When cubic intermetallic LuUOs$_{4}$ (F$\bar{4}$3m) is calculated with r2SCAN meta-GGA, the volume is 18 Å³ per atom.

We ran r2SCAN+rVV10 on ScInSe3 (F222) and found that its energy of formation is -1.3 eV per atom.

When zinc blende CSn is calculated with r2SCAN meta-GGA, the energy of formation is 0.8 eV per atom.

When Y11Sb5O28 (Pm) is calculated with diffusion Monte Carlo on cohesion (with LDA's fixed nodes, against r2SCAN), the correction by diffusion Monte Carlo to the cohesive energy is 0.07 eV per atom.